DFT results

We ran r2SCAN meta-GGA on SrAu4ZnIn (I-4m2) and found that its formation enthalpy is -0.5 eV/atom.

We ran r2SCAN meta-GGA on C5Ta4Zr (I4/mmm, tetragonal) and found that its formation enthalpy is -0.8 eV/atom.

When CrMo4Ta3 (P4/mmm, tetragonal) is calculated with HSE06 hybrid DFT (remark: doubtful: it includes the strain energy of another functional's geometry), the formation enthalpy is 0.0 eV/atom.

We ran HSE06 hybrid DFT on Fe2Ga2S5 (P-3m1, trigonal) (remark: not the ground state; doubtful: it includes the strain energy of another functional's geometry) and found that its formation enthalpy is -0.8 eV/atom.

When CsBr2 (I4/mmm) is calculated with r2SCAN meta-GGA, the formation enthalpy is -1.5 eV/atom.

When HfO11Sr4Ti3 (Pm, monoclinic) is calculated with HSE06 hybrid DFT (remark: doubtful: it includes the strain energy of another functional's geometry), the formation enthalpy is -3.2 eV/atom.

When ScZn2 (P6_3/mmc, hexagonal) is calculated with HSE06 hybrid DFT, the formation enthalpy is -0.4 eV/atom.

We ran optB88-vdW on O6Pt2Ru (P-31m, trigonal) and found that its formation enthalpy is -0.8 eV/atom.

We ran HSE06 hybrid DFT on Sr2OTe (Cmcm) and found that its formation enthalpy is -2.3 eV/atom.

When FeIrRhSc (F-43m, cubic) is calculated with DFT (PBEsol), the formation enthalpy is -0.4 eV/atom.

We ran DFT (PBEsol) on CdZn3S3Te (Cm) and found that its formation enthalpy is -0.6 eV/atom.

When La2LiNbO6 (P2_1/c, monoclinic) is calculated with SevenNet-l3i5+D3(BJ) (machine-learned potential), the formation enthalpy is -3.1 eV/atom.